The recoil ejection of Cl from the surface of chlorinated α-Al2O3(0001), with 5.1 terminal Cl and 5.1 bridging OH per nm² (kick along the outward normal to the Cl atom, which has 1 Cl-Al bond to the surface and is outermost, 1.37 nm² cell at 0 K) was studied in DFT-r2SCAN, where its d(Cl–Al) for the bond to the surface before the kick equals 2.09 angstrom, its Bader charge on the kicked Cl atom before the kick equals -0.79 e and its avg. Bader charge (bonded Al neighbors, pre-kick) equals 2.45 e.